When hcp Ru (DFT-r2SCAN optimised crystal structure) is calculated with r2SCAN+SOC + Boltzmann transport with a constant mean free path (remark: the same calculation in r2SCAN missed its lab check), the apparent Hall density at T = 295 K based on the magnitude of the average R_H is 24.8 ×10²² cm⁻³ and the 295 K Hall mobility per nm of MFP is 0.543 cm²/(V s). When the Σ15 (5-12)[11-2] symmetric tilt grain boundary in fcc Rh is calculated with PBEsol + Landauer transport (remark: the same calculation in r2SCAN missed its lab check), the RA product is 0.340 fΩ m², the mean electron reflection probability is 44.4 % and the Landauer conductance per unit area is 1.308 ×10¹⁵ S/m². When an interstitial Ru atom in α-Al₂O₃ in R-3c, #167 (charge -2, atom: Ru with 4 O at 2.03 to 2.62 Å and 5 Al at 2.18 to 2.62 Å, part of the defect) is calculated with r2SCAN ΔSCF (remark: such values missed their lab check, which had only other elements), the Ru 3d core-level binding energy shift relative to substitutional Ru on the Al site in charge state -1 is -3.62 eV, the initial-state Ru 3d binding-energy shift with respect to the Ru_Al defect with charge -1 is -2.77 eV and the final-state component of the Ru 3d CLS (vs. Ru_Al with q = -1) is -0.85 eV. When a pseudomorphic V film on TiN(111), with the next N layer fully replaced by O (3 ML coverage) is calculated with r2SCAN+rVV10 (remark: an idealized termination), the surface work function is 3.74 eV, the nearest-neighbor distance from the first layer to substrate O is 2.09 Å, the QTAIM (Bader) charge per atom of the first layer is 0.66 e, the magnitude of the Hirshfeld spin moment per top-layer atom is 2.58 μ_B and the d-band centre of the outermost atomic layer, referenced to the Fermi energy is 0.87 eV. When orthorhombic ZrNiH₃ in Cmcm, #63 (geometry optimized at the r²SCAN level, axis convention a < c < b) is calculated with r2SCAN+SOC + Boltzmann transport with a constant relaxation time (remark: the same calculation in r2SCAN missed its lab check on Hall coefficients for a constant mean free path; a component's sign depends on the scattering that is assumed), the ordinary low-field Hall coefficient R_H for B ∥ a at 295 K (negative for electrons) is 0.028 ×10⁻¹⁰ m³/C, the weak-field ordinary Hall coefficient at 295 K with the magnetic field along the b axis is -0.186 ×10⁻¹⁰ m³/C, the low-field ordinary Hall coeff. (295 K, B ∥ c, n-type negative) is 1.82 ×10⁻¹⁰ m³/C and the ordinary Hall effect (OHE) coefficient averaged over orientations at 295 K (weak field, negative for electrons) is 0.555 ×10⁻¹⁰ m³/C. When Co-vacancy-assisted migration of Co-site In in CaF2-type CoSi₂ (path: the lowest for long-range travel) is calculated with RPBE (remark: not checked against measurements), the migration energy barrier is 2.79 eV, the volume of migration, defined as +∂E_m/∂p is 5.9 Å3, the dE_m/dε for in-plane biaxial strain, (001) plane (ε > 0 in tension, min. over orientations) is -87 meV/%, the maximum ∂E_m/∂ε_biax over orientations, (001) plane, tensile strain positive is 20 meV/%, the minimum strain derivative of the migration barrier over orientations, uniaxial stress along [100] (tensile strain positive) is -56 meV/% and the largest (most positive) strain coefficient of the migration energy among orientations, under uniaxial tension along [100] is 10 meV/%. When the intermediate in the aqueous oxidation of the Ge-Si bond of GeF3-SiH3 (a cluster model of SiGe) by peracetic acid (3 further explicit waters, etchant at 1 mol/L, multistep oxidation; at this point: with the bond broken and nothing in its place) is calculated with ωB97M-V/SMD//B3LYP-D4, the IAO charge on the central Ge atom is 1.00 e and the leaving-silicon IAO charge is 1.03 e. We ran ωB97M-V//ωB97X-D3(BJ) on the electron-induced heterolytic cleavage Ge(SiCl₃)Cl₃ → Ge(SiCl₃)Cl₂⁺ + Cl⁻ in the gas phase (remark: not checked against measurements) and found that its thermochemical reaction threshold ΔE(0 K) is 7.97 eV.